{"compound": "cubic In2O3", "system": "indium vacancy, charge +2, spin 3/2, on the In site with 6 O at a mean 2.19 Å, about C2 symmetry, nucleus: In with 6 O at 2.13 to 2.23 Å, 2.18 Å from the atom with the most spin, mean of 2 alike", "method": "r²SCAN on HSE06 geometries", "remark": "a lower, rearranged state exists; the state is in doubt; the ground state is unsure; the isotropic part lacks core polarization", "isotropic ¹¹⁵In hyperfine coupling a [MHz]": -33.6, "axial ¹¹⁵In hyperfine coupling b (A∥ = a + 2b) [MHz]": -0.74}